Computed values

[DD-PBE0 on HSE06 geometries] monoclinic hafnium dioxide in P2_1/c, La incorporated on the Hf sublattice complexed with W incorporated on the Hf sublattice, charge +2, spin 1/2, about C1 symmetry, nucleus: W with 7 O at 1.83 to 2.23 Å, part of the defect, 4.6 Å from the atom with the most spin (remark: transition-metal guests' couplings missed their lab check; the isotropic part lacks core polarization): axial ¹⁸³W hyperfine coupling b (A∥ = a + 2b) = 0.04 MHz
[r²SCAN on HSE06 geometries] HfZrO4 in Pc, Al on Hf's site next to W on Hf's site, polar orthorhombic phase, Hf and Zr in alternate (001) planes, charge -1, spin 1, about C1 symmetry, nucleus: W with 7 O at 1.98 to 2.31 Å, part of the defect and with the most spin (remark: transition-metal guests' couplings missed their lab check; the orbital term is left out, and may be large; the isotropic part lacks core polarization; in a test radical the isotropic part was over 25% off the all-electron value): axial ¹⁸³W hyperfine coupling b (A∥ = a + 2b) = 8.58 MHz